DFT (r2SCAN) run on β′-TiCu4, +1.5% (001) biaxial strain finished: a = 5.892 Å, cell length c = 3.580 Å, calculated density = 8.072 g cm⁻³, mean nearest-neighbor separation = 2.576 Å, minimum distance from Ti to its nearest neighbors = 2.596 Å, maximum distance from Ti to its first-shell neighbors = 2.624 Å [expt.: unstrained TiCu4 (α, D1a, MoNi4 type, I4/m): a = 5.84, c = 3.62 Å]